| formula | space group | system | functional | lowest optical phonon frequency at Γ (imaginary shown as negative) [cm-1] |
|---|---|---|---|---|
| ScAlN₂ | P4/mmm | +0.8% biaxial strain in the (001) plane | DFT (r2SCAN) | 107.0 |